Mo incorporated on the Si sublattice (Mo_Si) in 4H-SiC (4H polytype, quasi-cubic Si site, charge q = 0, spin moment 2 μB, isotropic average) was studied in PBEsol (partly with r²SCAN force constants) + T-matrix and Boltzmann transport (remark: the same calculation in r2SCAN missed its lab check; leaves out scattering by the defect's spin or reorientation; from a small supercell, whose images affect the defect strongly), where its critical defect density nc for a 10% loss of lattice thermal conductivity (LTC) at 300 K equals 1.3e+18 cm^-3 and its critical defect density nc for a 50% loss of lattice thermal conductivity (LTC) at 300 K equals 4.1e+19 cm^-3.